DFT results

Cu2GaAlTe4 (I-42m), (103) surface, ending in half a plane of Cu over Te and Al, from the bulk band edges by r2SCAN+rVV10 => ionization potential 4.73 eV
Ca1 Mn2 P2(101̄0) surface (P3̄m1, no. 164), terminated by MnP over Ca, from the bulk band edges by r2SCAN => ionization potential 4.88 eV
KH (Fm-3m), (210) surface, ending in KH over KH, from the bulk band edges by r2SCAN => ionization potential 4.10 eV
Hf3 O8 Zr1(101̄) surface (P1, no. 1), terminated by 2 O over O and Hf, from the bulk band edges by r2SCAN => ionization potential 6.30 eV